{"compound": "Al4 Cd1 O1 Sb4", "space_group": "R3m, #160", "method": "DFT-r2SCAN", "volume [Å3/atom]": 26.9}
{"compound": "Fe3Mo", "space_group": "Pm-3n", "method": "MS-B86bl", "remark": "doubtful", "volume [Å3/atom]": 12.5}
{"compound": "Mo2 Ni1 Pt1", "space_group": "Pmm2, #25", "system": "external pressure of 4 GPa", "method": "r2SCAN+SOC", "volume [Å3/atom]": 13.9}
{"compound": "Ag1 Pd1 V2", "space_group": "P4/mmm, #123", "method": "PET-OMat-S (machine-learned potential)", "volume [Å3/atom]": 14.8}